{"compound": "orthorhombic Sc4In2AlGaN8", "space_group": "#42", "method": "MACE-MPA-0 (machine-learned potential)", "maximum zone-centre vibrational frequency of the computational cell [cm-1]": 601.7, "mixing enthalpy with respect to Pmm2 Sc2InAlN4 and Pmm2 Sc2InGaN4 [meV per atom]": -1.293}
{"compound": "rhombohedral aluminium oxide", "space_group": "#148", "method": "r²SCAN+D3(BJ)", "computed width of the largest electronic gap close to EF [eV]": 6.814, "computed E_LUMO − E_HOMO [eV]": 6.814, "experiment": "Al2O3 (phase not stated): band gap = 8.7 eV (approximate value)"}
{"compound": "K2PtCl6-type Rb2WCl6(111) surface", "system": "17.0 Å film", "method": "r²SCAN+rVV10", "mean density of states in a window of roughly ±0.2 eV centred on EF [states/eV per atom]": 1.238}
{"compound": "TaAs", "space_group": "I41md", "system": "(110) surface, 3.6 Å film", "method": "PW91", "remark": "doubtful: it includes the strain energy of another functional's geometry", "surface energy [J m-2]": 1.7}
{"compound": "rhombohedral PtPdSi4(11-20) surface", "space_group": "#166", "system": "6.5 Å film", "method": "PBE", "mean nearest-neighbour distance [Å]": 2.499, "slab thickness d between the centres of the outermost atoms [Å]": 4.472, "shortest interatomic contact [Å]": 2.459}
{"compound": "trigonal Al6SbP2As3", "space_group": "#157", "method": "PBEsol", "hole effective mass (harmonic mean over directions) [m_0]": 0.321, "polycrystalline shear modulus in the Voigt-Reuss-Hill approximation [GPa]": 37.75, "Young's modulus (Voigt–Reuss–Hill average) [GPa]": 96.64, "maximum zone-centre vibrational frequency of the computational cell [cm-1]": 425.4, "mixing enthalpy with respect to P3m1 Al2PAs and P3m1 Al2SbAs [meV per atom]": -6.071, "Poisson's ratio νH in the Hill approximation": 0.280}
{"compound": "orthorhombic RuCoNiGe6(110) surface", "space_group": "#44", "system": "6.6 Å film", "method": "PBEsol", "mean nearest-neighbour distance [Å]": 2.419, "slab thickness d between the centres of the outermost atoms [Å]": 4.782, "shortest interatomic contact [Å]": 2.389}
{"compound": "trigonal TiMo3CN3", "space_group": "#156", "method": "PBEsol", "mean density of states in a window of roughly ±0.4 eV centred on EF [states/eV per atom]": 0.451, "spin polarisation in the vicinity of the Fermi level [%]": -5.19, "largest atomic spin magnetic moment [μ_B]": 0.285, "mixing enthalpy with respect to P-6m2 TiMo3N4 and P-6m2 TiMo3C4 [meV per atom]": 38.16}
{"compound": "In5Al2GaTe8", "space_group": "C2", "method": "r²SCAN0", "remark": "doubtful: it includes the strain energy of another functional's geometry", "mixing enthalpy with respect to C2 In5Ga3Te8 and C2 In5Al3Te8 [meV per atom]": -37.24}
{"compound": "monoclinic In2Ga2AlP2As3", "space_group": "#8", "method": "PET-OMAD-S (machine-learned potential)", "bulk modulus B0 [GPa]": 65}
{"compound": "trigonal CoPdNi", "space_group": "#156", "method": "PBEsol", "volume per atom [Å3/atom]": 12}
{"compound": "AgBi2S3Br", "space_group": "P21/m", "system": "(010) surface, 6.0 Å film", "method": "PBE+D3(BJ)", "electron affinity [eV]": 4.7}
{"compound": "Fe5Ni", "space_group": "R-3m", "method": "PBE", "a [Å]": 3.890, "c-axis lattice parameter [Å]": 18.99, "density [g/cm³]": 6.766, "mean nearest-neighbour distance [Å]": 2.372, "shortest interatomic contact [Å]": 2.365}
{"compound": "orthorhombic Al3GaTe3Se", "space_group": "#71", "method": "WC", "volume per atom [Å3/atom]": 24}
{"compound": "orthorhombic Ti4NbN5", "space_group": "#71", "system": "O_N (site 3 of 3), 20% O", "method": "PBEsol", "mean density of states in a window of roughly ±0.4 eV centred on EF [states/eV per atom]": 0.501}
{"compound": "cubic indium(III) nitride(110) surface", "space_group": "#216", "system": "7.1 Å film", "method": "PBE", "IP [eV]": 5.3}